DFT results

Crystal  Symmetry  System  Functional  Remark  Result
CoMoTiHf  F-43m, No. 216  (110)-oriented surface, 4.4 Å film  HSE06  doubtful: it includes the strain energy of another functional's geometry  surface energy 2.38 J/m²
LaBaSb  I4/mmm, No. 139  -  HSE06  -  volume 38.6 Å³ per atom
AlGaAsSb  Pmm2, No. 25  (100)-oriented surface, 6.3 Å film  HISS  -  ionization potential 5.30 eV
InAuPdLa  R3m, No. 160  (11-20)-oriented surface, 9.4 Å film  r²SCAN+SOC  -  density of states within about 0.2 eV of the Fermi level 0.576 states/eV per atom
GdMn2Si2  I4/mmm  (100) surface, 7.7 Å film  SOGGA  doubtful: it includes the strain energy of another functional's geometry  surface energy 2.36 J/m²
LaAuGe  P-6m2  As substituting for Ge, 1 in 12  r²SCAN  -  substitution energy -0.78 eV
Co10HfLa  Pmmm, No. 47  V_Co^{0} (site 3 of 5), 24-atom cell  r²SCAN+rVV10  -  density of states within about 0.4 eV of the Fermi level 0.872 states/eV per atom; spin polarisation near the Fermi level -59.82 %; net spin moment of the cell 28.15 μB; largest spin moment on one atom 1.847 μB
thortveitite-type Sc2Ge2O7  C2/m  P substituting for O (site 2 of 3), 1 in 21  PBEsol  -  net spin moment of the cell 1 μB; largest spin moment on one atom 0.358 μB
ZrGe3  Cmcm  -  PBEsol+D3(BJ)  -  shear modulus (Hill average) 73.72 GPa; Young's modulus (Hill average) 183.9 GPa; Poisson's ratio (Hill average) 0.247; longitudinal speed of sound in a polycrystal 5.438 km/s; transverse speed of sound in a polycrystal 3.152 km/s; elastic Debye temperature 402.7 K
Cu2LaP2  I4/mmm, No. 139  -  r²SCAN+SOC  -  density of states within about 0.2 eV of the Fermi level 0.318 states/eV per atom
Ru3NbTi2  P4/mmm, No. 123  Pd_Ru (site 3 of 4), 16.7% Pd  r²SCAN  -  lattice constant a 3.065 Å; lattice constant c 19.24 Å; mean distance from the doped site to its 8 nearest neighbours 2.747 Å; change in volume per atom 1.462 %
AgPt2Te3  P-3m1, No. 164  -  r²SCAN  -  formation energy -0.33 eV per atom